First-principles data

Crystal, Space group, System, Theory, Remark, Result
the gas-phase reaction Zr(N(CH3)2)4 + cyclo[CH2SiH2CH2SiH2] → Zr(CH2SiH2CH2SiH2N(CH3)2)(N(CH3)2)3, -, second reactant: a molecular model of a carbosilane ring of two Si; surface modeled: a low-k organosilicate, ωB97M-V//ωB97X-D3(BJ), "not checked against measurements; another of the model's groups binds in the highest saddle, which may lie too low", activation enthalpy at 298 K relative to the separated reactants on the singlet surface 19.5 kJ mol⁻¹
substitutional C atom in the top layer of Rh(110), -, C moves off-site on relaxation, RPBE on rescaled rev-vdW-DF2 geometries, the same calculation in rev-vdW-DF2 missed its lab check on pure metals, "E_sub (C from CH₄(g) − 2 H₂(g), Rh to Rh(s)) 2.08 eV; segregation energy relative to the equivalent site 5.2 Å below the surface (negative if this site is favored) -1.34 eV"
polar orthorhombic (Pca21) Hf₀.₅Zr₀.₅O₂ with Ge on 6.25% of the cation sites, -, "(001) film, εxx = εyy = 0%, single SQS cell (Hf₁₅Zr₁₅Ge₂O₆₄)", PBEsol, not checked against measurements, unit-cell parameter a 5.267 Å; b-axis lattice parameter 5.014 Å; unit-cell parameter c 5.045 Å
pristine Ru(0001), -, "surface Ru atom (bonded to 9 Ru, and to Ti of the adsorbate; level with the adsorbate-free surface's top heavy atom) beside the adsorbed product of the step TiCl4 → TiCl3* + Cl*, θ = 0.99 nm⁻²", RPBE ΔSCF on r2SCAN+rVV10 geometries, "its lab check passed, but had no case like this; the product may have lower forms", "EB(Ru 3d5/2) (EF = 0, calibrated to one experimental line) 279.61 eV; XPS chemical shift of Ru 3d5/2 from the substrate component -0.38 eV"
4H-silicon carbide, -, "F incorporated on the C sublattice complexed with P incorporated on the Si sublattice, lowest-energy structure taken separately for each charge", DD-r2SCAN, not checked against measurements, "lowest principal value of the force dipole tensor at defect charge q = +1, Fermi level at the top of the valence band (positive when it dilates the crystal) -0.4 eV; intermediate principal component of the defect elastic dipole in charge state +1, Fermi energy at the valence-band maximum, positive for a defect that expands the host 9.0 eV; largest principal elastic dipole component, q = +1, Fermi level referenced to and set at the VBM (positive sign for lattice dilation) 16.2 eV"
GeSi₃, "P4̄m2, #115", "Ti incorporated on the Ge sublattice, atomically ordered alloy", r2SCAN with HSE06 band edges, this method missed its lab check, only stable charge state 0.00 e
Si–C bond cleavage in the SiC or SiCO cluster model Si(OH)₃-CH₂SiH₃ by HF₂⁻ in aqueous solution, -, "6 additional explicit H₂O, etchant at 1 mol L⁻¹, associative reaction path", r2SCAN-D4/SMD//B3LYP-D4, this method missed its lab check, ΔG‡ at 25 °C (maximum rise in G from the reactants or any prior minimum) 139.6 kJ mol⁻¹; log10(k_Eyring/s⁻¹) per bond at 25 °C with 1 mol/L etchant -11.7
InGaZnO4, P2/m, "Li on Zn's site next to Si on Ga's site, with its cations ordered, in its lowest form at each charge", HSE06, the supercell may bias an open shell's anisotropy; not checked against measurements, "thermodynamic transition level ε(+1/0) relative to the valence band maximum at a hydrostatic volumetric strain of -1.5% 0.377 eV; thermodynamic transition level ε(+1/0) relative to the valence band maximum at a hydrostatic volumetric strain of +1.5% 0.495 eV; Fermi level above EV at which the stable charge state changes between +1 and 0, with -2% biaxial strain in the (001) plane 0.598 eV; Fermi level above EV at which the stable charge state changes between +1 and 0, with +2% biaxial strain in the (001) plane 0.267 eV; ε(+1/0) − E_VBM under [100] uniaxial stress at -1% strain 0.451 eV; ε(+1/0) − E_VBM under [100] uniaxial stress at +1% strain 0.424 eV"
dication [Ru(H₂NSO₃)(H₂O)₅]²⁺ in water, -, "octahedral, doublet, ligand bound by 1 amide N; ligand, in any protonation state: sulfamate", ωB97M-V/SMD//B3LYP-D4 with no outer waters, -, Ru IAO atomic charge 1.39 e; IAO charge on the H₂NSO₃ ligand -0.55 e; average intrinsic atomic orbital (IAO) charge per coordinated water molecule 0.23 e; IAO partial charge of the most positively charged hydrogen atom 0.459 e; Ru spin population 0.92
Co(0001) carrying one adatom, -, "added Co atom (originally bonded to 3 Co) carrying 1 HCOO, 1.31 nm² supercell", r2SCAN+rVV10, a state may be metastable, "Bader atomic charge of Co 0.42 e; total ligand charge from Bader analysis -0.68 e; outward relaxation of the Co atom 0.02 Å; shortest Co–surface bond length 2.25 Å; Nb(Co–surface), remaining 3"
Co adatom on a free-standing h-BN monolayer with a 21.8° 5-7 grain boundary with N-N bonds, -, "initial adsorption site, atom arriving from below", r2SCAN+rVV10, -, Bader partial charge of cobalt 0.83 e; Hirshfeld magnetic moment of Co 1.09 Bohr magnetons; total magnetic moment 1 Bohr magnetons; shortest cobalt–nitrogen distance 1.75 Å
"CoSi₂(111) (bare, Si-Co-Si termination)", -, "N atom (bonded to 2 C and Zr, and to Si of the surface; one of 3 alike) of intact adsorbed ZrCp(NMe2)3, θ = 0.91 nm⁻²", r2SCAN on r2SCAN+rVV10 geometries, -, "ground-state partial charge on N from Bader analysis -1.49 e; final-state partial charge on N from Bader analysis, including the charge of the core hole -1.33 e; number of electrons gained by the adsorbate on core-hole formation from Bader analysis, which overestimates the charge transfer 0.57; full span of initial-state N 1s XPS shifts within the set of like atoms (highest − lowest) 0.05 eV"
heavily niobium-doped β-Ga₂O₃ (C2/m) with dopants occupying 8.33% of the gallium sites (3.2×10²¹ atoms/cm³), -, "periodically repeated neutral dopants, site with 6 O neighbors and point symmetry m, r2SCAN lattice constants of the pristine host, no SOC", LAK on r2SCAN geometries, "not checked against measurements; dopant states pin the Fermi level, so the carrier count is an estimate", mean energy of the second-lowest majority-spin Nb d level in the conduction band (above the valence band edge) 4.95 eV; bottom of the second-lowest majority-spin Nb d level in the conduction band (above the valence band edge) 4.83 eV; top of the second-lowest majority-spin Nb d level in the conduction band (above the valence band edge) 5.06 eV; filling of the second-lowest majority-spin Nb d level in the conduction band 0.0 %; share on Nb of the second-lowest majority-spin Nb d level in the conduction band 78 %
conversion of NH₂OH + Ti(OH)₃(OTi(OH)₃) to Ti(OH)₃(ONH₂) + Ti(OH)₄ in water, -, "1 M undissociated species in pure water, implicit solvent only", ωB97M-V/SMD//B3LYP-D4, checked against only a few measurements, change in Gibbs energy on reaction at 25 °C -13.4 kJ mol⁻¹; electronic reaction energy -4.7 kJ mol⁻¹
TiSi₂ (titanium disilicide), "Fddd, #70", "substitutional P (P_Ti) in the off-centre configuration, lattice parameters ordered a < b < c", PBEsol + defect scattering theory, not checked against measurements, "Δρ0,avg/c in the dilute limit 30.4 μΩ cm per at.%"
pristine Mo(110), -, "O atom (in OH; bonded to H, and to 3 Mo of the surface) of reacted H2O (split into OH (on Mo) and H (on Mo)), θ = 0.89 nm⁻²", r2SCAN on r2SCAN+rVV10 geometries, other products may be lower, "ground-state partial charge on O from Bader analysis -1.33 e; final-state partial charge on O from Bader analysis, including the charge of the core hole -0.93 e; number of electrons gained by the adsorbate on core-hole formation from Bader analysis, which overestimates the charge transfer 0.45"